Calculated properties

crystal & system & method & remark & gas-phase ΔE_el part of the activation Gibbs energy at 25 °C [kJ mol⁻¹] & continuum solvation component of the Gibbs free energy barrier at 25 °C [kJ mol⁻¹] & zero-point energy contribution to the Gibbs free energy of activation at 25 °C [kJ mol⁻¹] & thermal enthalpy contribution to ΔG‡ at 25 °C [kJ mol⁻¹] & −TΔ‡S (25 °C) [kJ mol⁻¹] \\
\hline
Si(OSiH3)2F-OSiH3 + H2O Si-O bond-cleavage step in water with CH3COOH help, on a cluster model of SiO2 & 3 additional explicit water molecules, 1 M etchant, associative mechanism & ωB97M-V/SMD//B3LYP-D4 & this method missed its lab check & 17.7 & -15.9 & -1.5 & -3.7 & 67.9 \\
Si–H bond oxidation in SiH3-H by aqueous H2SO5 & one-step oxidation mechanism, with 3 additional explicit waters, etchant as a preformed complex at 1 M & ωB97M-V/SMD//B3LYP-D4 & this method missed its lab check; B3LYP-D4 and ωB97M-V disagree, so the saddle may be misplaced; probably too high, as this functional overestimates saddles with a long O-O bond & 127.1 & -8.0 & -4.1 & 0.8 & 38.3 \\
water-induced Si–F bond scission in the Si(SiH3)3–F cluster model of post-halogen-etch Si in aqueous media & +4 explicit H2O, pure H2O, associative & ωB97M-V/SMD//B3LYP-D4 & this method missed its lab check & 62.2 & -49.7 & 6.2 & -3.5 & 58.7 \\
reaction of Sc(OH)2(H2O)–OSc(OH)2(H2O) (model compound for Sc2O3) with HF and the H3O⁺ ion that cleaves the Sc–O linkage in water & 3 extra explicit H2O, [preassociated etchant] = 1 M, via initial coordination of the entering group to the metal & ωB97M-V/SMD//B3LYP-D4 & this method missed its lab check; the metal has fewer neighbors than in many solids, so may react far more easily than its film; the metal may hold too few waters; ωB97M-V's barriers on metals are below measured ones; forms with a further bridge, which can be much lower, were left out & 126.9 & -67.7 & -8.0 & 2.8 & -6.6 \\
the aqueous cleavage of the Si-N bond of SiF3-NHSiH3 (a cluster model of silicon nitride) by water & no further explicit waters, etchant at 1 mol/L, associative path & ωB97M-V/SMD//B3LYP-D4 & this method missed its lab check; ωB97M-V's Si-N barriers are far below those from measured etch rates & 82.9 & -5.2 & 0.7 & -4.0 & 30.8 \\
Si–N bond cleavage in the silicon nitride cluster model Si(NH2)(OH)2-N(SiH3)2 by two HF molecules in aqueous solution & reactants plus 3 explicit H2O, preformed etchant complex conc. 1 M, associative mechanism & ωB97M-V/SMD//B3LYP-D4 & this method missed its lab check; probably overstates the barrier, as another protonated group would leave first; ωB97M-V's Si-N barriers are far below those from measured etch rates & 0.6 & 39.5 & -9.2 & -6.4 & 14.6 \\
aqueous Si-O scission with HF2⁻ as the etching species (Si(OSiH3)F2-OSiH3 cluster for SiO2) & 1 further explicit water, etchant at 1 mol/L, associative path & ωB97M-V/SMD//B3LYP-D4 & this method missed its lab check; with so few waters the barrier may be far off & 57.4 & -25.0 & -3.8 & -4.8 & 12.6 \\
the aqueous cleavage of the Ge-O bond of Ge(OH)F2-OSiH3 (a cluster model of SiGe's oxide) by H2O2 (keeping its O-O bond) & 3 further explicit waters, etchant at 1 mol/L, associative path & ωB97M-V/SMD//B3LYP-D4 & this method missed its lab check; another of the molecules may react from a side branch more easily & 94.8 & -59.4 & -5.2 & -1.8 & 5.2 \\
Si-O bond cleavage of the [SiF3-OAl(OH)3]⁻ cluster (model of Al silicate) by OH⁻ (aq) & 3 additional explicit water molecules, 1 M etchant, associative mechanism & ωB97M-V/SMD//B3LYP-D4 & this method missed its lab check; continuum solvation is poor at so high a charge; the metal has fewer neighbors than in many solids, so may react far more easily than its film; the metal may hold too few waters; forms with a further bridge, which can be much lower, were left out & 110.0 & -47.8 & 0.0 & -3.2 & 7.5 \\
aqueous Si-Si bond oxidation reaction SiH2(SiH3)-SiH3 + H2O2 (cluster model of silicon) & 6 extra explicit H2O, [etchant] = 1 M, multistep oxidation pathway & ωB97M-V/SMD//B3LYP-D4 & this method missed its lab check & 75.8 & -6.5 & 0.3 & -1.5 & 55.2 \\
breaking of the Al-N bond in a cluster model of AlN, Al(OH)2(H2O)-NHAl(OH)2(H2O), on reaction with HCl in the aqueous phase & 3 more waters included explicitly, 1 mol dm⁻³ etchant with its components already associated, proceeds directly with no adduct & ωB97M-V/SMD//B3LYP-D4 & this method missed its lab check; the metal has fewer neighbors than in many solids, so may react far more easily than its film; the metal may hold too few waters; ωB97M-V's barriers on metals are below measured ones; forms with a further bridge, which can be much lower, were left out & 38.3 & 34.0 & -9.8 & 0.2 & -0.7 \\
aqueous-phase reaction in which HO2⁻ oxidizes the Ge-Ge bond of the germanium model cluster GeH2(GeH3)-GeH3 & 1 extra explicit H2O, 1 M etchant, one-step oxidation & ωB97M-V/SMD//B3LYP-D4 & this method missed its lab check; with so few waters the barrier may be far off; ωB97M-V's barriers for Ge and SiGe are far above those from measured etch rates & -58.8 & 123.9 & 1.6 & 1.7 & 44.5 \\
Ge-O bond breaking by H2O2(aq), without O-O scission, in SiGe modeled as a Ge(SiH3)3-OH cluster & direct reaction in 1 M etchant without forming an adduct, 3 extra explicit solvent waters & ωB97M-V/SMD//B3LYP-D4 & this method missed its lab check & 8.6 & 36.0 & -2.9 & -4.6 & 63.8 \\
breaking of the Ge-Si bond in a cluster model of SiGe, GeH2(SiH3)-SiH3, on reaction with HF in the aqueous phase & with 1 more explicit water and 1 M etchant, direct path bypassing any adduct & ωB97M-V/SMD//B3LYP-D4 & this method missed its lab check; a lower path may exist; ωB97M-V's barriers for Ge and SiGe are far above those from measured etch rates & 234.1 & -34.0 & 2.7 & -0.3 & 42.6 \\
the aqueous cleavage of the Mo-O bond of MoO2(OH)-OMoO2OH (a cluster model of MoO3) by H2SO4 & 3 further explicit waters, etchant at 1 mol/L, its parts already together, a path on which the metal first binds the new group & ωB97M-V/SMD//B3LYP-D4 & this method missed its lab check; the metal has fewer neighbors than in many solids, so may react far more easily than its film; the metal may hold too few waters; ωB97M-V's barriers on metals are below measured ones; forms with a further bridge, which can be much lower, were left out & 120.6 & -77.7 & -3.9 & -1.5 & 2.1 \\
breaking of the Mo-O bond in a cluster model of MoO3, MoO2(OH)-OMoO2OH, on reaction with HF in the aqueous phase & no additional explicit waters, 1 M etchant, path with the incoming group binding the metal first & ωB97M-V/SMD//B3LYP-D4 & this method missed its lab check; the metal has fewer neighbors than in many solids, so may react far more easily than its film; the metal may hold too few waters; ωB97M-V's barriers on metals are below measured ones; forms with a further bridge, which can be much lower, were left out & -14.8 & 22.2 & 0.0 & -3.9 & 38.2 \\